Compound	Symmetry	System	Theory	Remark	Result
Al1 As3 In2	C222$_{1}$	(110) face, 5.6 Å slab	HISS	doubtful: the cells may differ in a second way, such as a distortion that only some of them made, so their differences needn't come from the stated change	electron affinity 3.90 eV
strontium nickelate	Pnma	(001) face, 8.0 Å slab	GGA-PBEsol	-	magnetic moment 0.17 μB per atom
Ge7SSe3Te3	Cm	-	r²SCAN	-	theoretical widest gap near the Fermi level 0.566 eV; theoretical gap between filled and empty levels 0.566 eV
Co6 Ir5 Ni1 W4	Cmc2$_{1}$	two solute atoms far from each other	HSE	-	density of states within about 0.4 eV of the Fermi level 0.328 states/eV per atom; spin polarisation near the Fermi level 37.13 %; net spin moment of the cell 18.36 μB; largest spin moment on one atom 1.972 μB
Cu2 Hf1 S2 Se1	P2$_{1}$/m	-	B1WC	-	theoretical band gap 1.48 eV
As1 S1 Sc3 Se1	Imm2	-	HSE03	-	theoretical band gap 0.00 eV
TaNb2MoCo8	P3m1	-	GGA-PBEsol	-	density of states within about 0.4 eV of the Fermi level 1.492 states/eV per atom; spin polarisation near the Fermi level -4.50 %; largest spin moment on one atom 0.454 μB
Hf4Zr4MoW3Ir4	P-43m	-	r2SCAN-L	-	formation energy -0.46 eV per atom
Al1 Ni5	Pmmn	(010) face, 11.1 Å slab	DFT-LDA	-	work function 4.34 eV
ScRhPtIn	-	(100) film, about 11 Å thick, with Sn for the outermost In	HSE	-	work function 3.96 eV
Cr1 V4	R$\bar{3}$m	-	r²SCAN	-	volume 12.8 Å³ per atom
Cd2 Ir1 Sr2	C2/m	-	r²SCAN	-	density of states within about 0.4 eV of the Fermi level 0.479 states/eV per atom
Ta5Ti2C7	R-3m	Zr substituting for Ti, 16.7% Zr	GGA-PBEsol	-	density of states within about 0.4 eV of the Fermi level 0.292 states/eV per atom
Ge1 Ni1 O4 Zn1	Cmcm	F-on-O substitution (F$_{\mathrm{O}}$) (3-fold site), dopant: F, 4.17%	r²SCAN	not the ground state; doubtful: the moment doesn't fit the electron count, so bands are partly filled on this k-mesh	theoretical widest gap near the Fermi level 1.378 eV; theoretical gap between filled and empty levels 0.000 eV
Ga1 In5 N6	R3	C-on-N substitution (C$_{\mathrm{N}}$) (site 4 of 4), on 1 of 12 sublattice sites	HSE	doubtful: it includes the strain energy of another functional's geometry	substitution energy 3.49 eV
SrRuGe3	I4mm	Cu substituting for Ru, 1 in 5	GGA-PBEsol	-	substitution energy 0.13 eV